Calculated properties

Zr3Ta5V16 (P3m1)
functional: r2SCAN
formation energy: -0.1 eV/atom

NiFeO$_{2}$(OH)$_{2}$ (Fdd2)
functional: r2SCAN
formation energy: -1.2 eV/atom

AgVF$_{6}$ (R-3)
functional: r2SCAN+U
formation energy: -2.5 eV/atom

Nb$_{6}$RhSn (Pm-3)
functional: PBE
formation energy: -0.2 eV/atom